Compound	Space group	Case	Theory	Remark	Result	experimental value
Cs$_2$Sr$_2$PAs	No. 99	-	PET-OMAD-S (machine-learned potential)	-	elastic stiffness coefficient c$_{44}$ 4.00 GPa; ν$_{VRH}$ 0.311; longitudinal sound speed in the polycrystalline material 2.780 km s⁻¹; transverse elastic wave velocity in the polycrystal 1.457 km s⁻¹; Debye temperature from elastic constants 143.6 K	-
Ba$_2$CuSi	No. 160	-	DFT (PBEsol)	-	near-Fermi-level density of states (DOS, window half-width ≈ 0.2 eV) 0.774 states/eV per atom; average Fermi velocity 3.104 10⁵ m/s; G$_{Hill}$ 5.90 GPa; Hill Young's modulus E$_H$ 15.35 GPa; elastic stiffness coefficient c$_{11}$ 32.03 GPa; elastic stiffness coefficient c$_{12}$ -1.21 GPa	-
HgGePAs	I212121	-	DFT (r2SCAN)	without LO-TO splitting	highest-frequency Γ mode without LO–TO splitting 349 cm⁻¹	-
PdP$_2$	No. 15	-	GW (G0W0@r²SCAN)	-	computed minimum direct band gap 0.984 eV	-
Sc$_2$Co$_2$RuIr	No. 12	-	DFT (r2SCAN)	-	volume 15.2 Å³/atom	-
CaGaAlTe$_4$	No. 125	-	MS1	-	volume 32.0 Å³/atom	-
InSbO$_3$	No. 160	at 4.5 GPa	r²SCAN+rVV10	-	computed band gap 3.80 eV	-
Mg$_3$Pt$_2$ZnGa$_3$	No. 189	-	hybrid DFT (HSE06)	-	ΔH$_f$ -0.58 eV/atom	-
hexagonal HfB$_2$	-	+3% uniaxial strain along [11-20]	DFT (r2SCAN)	-	lattice parameter along the a axis 3.157 Å; c 3.454 Å; theoretical density 10.98 g/cm^3; average nearest-neighbor distance 2.036 Å; min. B–1NN distance 1.802 Å; maximum distance from B to its first-shell neighbors 1.854 Å	unstrained HfB2 (AlB2 type, P6/mmm): density 11.2 g/cm³ (X-ray density); unstrained HfB2 (C32, P6/mmm): a = 3.142, c = 3.474 Å (Hf-rich)
ordered In$_{0.25}$Al$_{0.75}$N	No. 6	+1% biaxial strain in the (010) plane	DFT (r2SCAN)	-	ΔE vs. the undeformed cell 2.737 meV atom⁻¹; mean in-plane normal stress in the tension-positive convention 3.885 GPa	-
CuPtF$_6$	No. 148	-	LDA+SOC	-	magnetic moment per atom 0.12 μB/atom	-
MgZnPb$_2$As$_4$	No. 82	+1.2% uniaxial strain along [100]	PET-OMat-S (machine-learned potential)	without LO-TO splitting	highest-frequency Γ mode without LO–TO splitting 281 cm⁻¹	-
Cu$_3$PSe$_4$	No. 121	-	SCAN	doubtful: it includes the strain energy of another functional's geometry	ΔH$_f$ -0.17 eV/atom	-
ZrTa$_2$N	No. 129	-	hybrid DFT (HSE06)	-	near-Fermi-level density of states (DOS, window half-width ≈ 0.2 eV) 0.443 states/eV per atom	-
AgMg$_2$InO$_4$	No. 121	-	SevenNet-0+D3(BJ) (machine-learned potential)	-	compression modulus 103 GPa	-
Ga$_3$Al$_2$P$_2$Sb$_3$	No. 160	-	PET-MAD-S 1.6 (machine-learned potential)	-	lowest ω$_{opt}$(Γ) (< 0 if imaginary) 39.37 cm⁻¹	-
RbK3Tl2I6	C2	-	DFT (PBEsol)	-	longitudinal sound speed in the polycrystalline material 2.224 km s⁻¹; transverse elastic wave velocity in the polycrystal 1.175 km s⁻¹; Debye temperature from elastic constants 111.5 K	-
ZnGa$_2$SnN$_4$	No. 121	-	PET-OMat-S (machine-learned potential)	-	ΔH$_f$ -0.25 eV/atom	-
Ca3SeC3	P-6m2	-2.25% uniaxial strain along [0001]	DFT (r2SCAN)	without LO-TO splitting	highest-frequency Γ mode without LO–TO splitting 1745 cm⁻¹	-
NbCuZn	No. 63	-	hybrid DFT (HSE06)	-	near-Fermi-level density of states (DOS, window half-width ≈ 0.2 eV) 0.476 states/eV per atom	-
LuNbSi	No. 129	-	hybrid DFT (HSE06)	-	volume 19.8 Å³/atom	-
Hf$_2$NiAl	No. 25	-	DFT (r2SCAN)	-	volume 17.4 Å³/atom	-
HfSe$_3$	No. 11	-	rVV10	doubtful: the gap is so narrow that the bands may be crossed or inverted	computed band gap 0.10 eV	optical gap 1.02 eV (ZrSe3 type, diffuse reflectance spectroscopy)
In$_4$GaP$_3$As$_2$	No. 44	-	hybrid DFT (HSE06)	-	computed band gap 0.96 eV	-
Sr$_2$LaTaO$_6$	No. 148	-	DFT (r2SCAN)	-	frequency of the highest optical mode at Γ in the computed cell 777.4 cm⁻¹	-
TiTeS	Cm	-	SCAN+rVV10	-	volume 24.1 Å³/atom	-
In5GaP4As2	P3m1	-	DFT (PBEsol)	-	G$_{Hill}$ 31.33 GPa; Hill Young's modulus E$_H$ 80.79 GPa; elastic stiffness coefficient c$_{11}$ 110.6 GPa; elastic stiffness coefficient c$_{12}$ 42.83 GPa; elastic stiffness coefficient c$_{13}$ 36.45 GPa; elastic stiffness coefficient c$_{33}$ 123.5 GPa	-
KBiSe2	R3m	at 1.5 GPa	DFT (PBEsol)	without LO-TO splitting	highest-frequency Γ mode without LO–TO splitting 166 cm⁻¹	-
Cd3STe2	P-3m1	-	WC	-	computed band gap 0.00 eV	-
KPbSb	P63mc	-	DFT (r2SCAN)	doubtful	electron band mass 0.25 mₑ	-
Pb$_2$Hg$_2$Se$_3$Te	No. 156	-	N12-SX	-	electron band mass 0.15 mₑ	-
HfZrS$_2$Se$_2$	No. 10	-	CAM-B3LYP	-	computed band gap 3.67 eV	-